Calculated properties

At the r2SCAN + Landauer transport level, Ta at the Σ27 (115)[1-10] symmetric tilt grain boundary in fcc Cu (substituting for Cu, 1.0 solute atoms per nm²) (remark: this method missed its lab check on pure metals' clean boundaries; may depend on the cell's size; may not be converged; the boundary changed form in its last relaxation) shows a segregation-induced change in GB specific resistance of 0.221 fΩ m², a specific resistance of 0.342 fΩ m², a ⟨R⟩, average electron reflection probability of 27.9 % and a Landauer G/A of 0.8146 ×10¹⁵ S/m².
At the LDA + Landauer transport level, Ni at the Σ5 (001) twist grain boundary in fcc Rh (substituting for Rh, 2.77 solute atoms per nm²) (remark: the same calculation in r2SCAN missed its lab check on pure metals' clean boundaries; what a magnetic solute adds depends strongly on the functional; the functionals differ on the solute's moment; may not be converged; its magnetic state is unsure) shows a segregation-induced change in GB specific resistance of 0.042 fΩ m², a specific resistance of 0.462 fΩ m², a ⟨R⟩, average electron reflection probability of 52.2 % and a Landauer G/A of 1.131 ×10¹⁵ S/m².
At the LAK + Landauer transport level, O at the Σ3 (111)[1-10] symmetric tilt grain boundary (coherent twin) in fcc Ir (substituting for Ir, 5.21 solute atoms per nm²) (remark: the same calculation in r2SCAN missed its lab check on pure metals' clean boundaries; may not be converged) shows a segregation-induced change in GB specific resistance of 0.679 fΩ m², a specific resistance of 0.779 fΩ m², a ⟨R⟩, average electron reflection probability of 59.1 % and a Landauer G/A of 0.7585 ×10¹⁵ S/m².
According to LAK + Landauer transport, Sc at the symmetric Σ9 (221)[1-10] tilt GB in Mo (bcc) (substitutional solute on the Mo site, 3.36 atoms nm⁻²) (remark: the same calculation in r2SCAN missed its lab check on pure metals' clean boundaries; may not be converged) has a segregation-induced change in GB specific resistance of 0.176 fΩ m², a specific resistance of 1.12 fΩ m², a ⟨R⟩, average electron reflection probability of 56.3 % and a Landauer G/A of 0.5026 ×10¹⁵ S/m².